compound & case & method & remark & result \\
\hline
low-density a-InGaZnO$_4$ (ρ = 5.24 g/cm³) & O atom (bonded to 2 In and 1 Ga; 3.05 Å from the defect) at an O vacancy holding one H (charge +1; as H on metal; the missing O was bonded to 1 In, 1 Ga and 1 Zn; nearest metals In at 2.1 Å, Zn at 2.4 Å, Ga at 3.3 Å, In at 3.5 Å and Zn at 3.7 Å) & HSE06 on r²SCAN geometries & such values missed their lab check; a learned potential made the glass; includes a lasting rearrangement of the glass & quadrupole coupling C_Q of ¹⁷O 5.57 MHz \\
gaseous TiCl3(NH3) & name: amminetrichlorotitanium & ωB97M-V without VV10//ωB97X-D3(BJ) & - & dipole moment 5.21 D \\